DFT results

a (10-15) boundary between ruthenium grains with interstitial carbon impurities in cavities 1 and 3 was studied in r2SCAN, where its energy of segregation per defect equals -1.34 eV and its GB excess volume equals 0.443 angstrom.
Within r2SCAN (on a learned potential's structure, coarse mesh), a (11-21) grain boundary in Ru with S in hole 1 is found to have an energy of segregation per defect of -0.93 eV and a specific grain-boundary energy of 0.3 J/m2.